Simulation summary

Task: estimate the Boltzmann equation in PET-MAD, on a structure that the potential relaxed and DFT didn't result for tetragonal HgAl2GeAs4 (I-4) (temperature: 300, grain: 50).
Answer: average lattice thermal conductivity at 300 K for a grain size of 50 nm (BTE, machine-learning potential) 2.81 W m⁻¹ K⁻¹

Task: estimate the r2SCAN+rVV10 result for orthorhombic CaEuCdSb2 (Cmc2_1).
Answer: incompressibility 36 GPa

Q: What does HSE06 give for calcite-type AlBO3 (R-3c)?
A: The calculated VBM–CBM gap is 7.94 eV.

Q: What does HSE06 give for orthorhombic Ag2Ti2VO6(PO4) (Pna2_1)?
A: The calculated lowest direct bandgap is 3.56 eV.

Q: What does r2SCAN give for monoclinic Be2GeO4 (Pc)?
A: The net spin moment is 0.00 μ_B/atom.

Task: estimate the r2SCAN result for Zr3WC4 (R-3m).
Answer: net spin moment 0.00 μ_B/atom

Task: estimate the HSE06 result for trigonal BiCuSn3Se5 (P3m1).
Answer: V/N 26.4 Å^3/atom

Task: estimate the Boltzmann equation in PET-MAD, on a structure that the potential relaxed and DFT didn't result for Zn2Ga3AlO8 (R-3m) (temperature: 300).
Answer: directionally averaged lattice contribution to the thermal conductivity at 300 K (MLFF + BTE) 20.89 W m⁻¹ K⁻¹, κ_L,avg (300 K, isotopically pure, BTE, MLIP) 21.36 W m⁻¹ K⁻¹, average phonon linewidth as a percentage of frequency at 300 K from a BTE calculation with a machine learning potential (MLP) 1.45 %, coherence fraction κ_C/κ_L at 300 K (MLIP, BTE) 3.26 %, four-phonon scattering fraction for heat-carrying phonons at 300 K (BTE, MLIP) 3.4 % and mean free path above which phonons carry half of the heat at 300 K (Boltzmann transport, machine-learned potential) 119.1 nm

Q: What does r2SCAN give for orthorhombic Cs2Ba3O (Pmmn)?
A: The largest site-resolved magnetic moment is 0.04 μB, the net magnetization is 0.00 T and the modulus of the electron spin polarization P(E_F) is 0.00 %.

Q: What does r2SCAN+rVV10 give for orthorhombic Li2ZnZrSb8O16 (C222)?
A: The net spin moment is 0.00 μ_B/atom.

Q: What does r2SCAN give for triclinic HBO2 (P1)?
A: The incompressibility is 72 GPa.

Task: estimate the r2SCAN result for hexagonal LuMn3B2(30-31) (P6/mmm).
Answer: surface energy γ 2.31 J/m2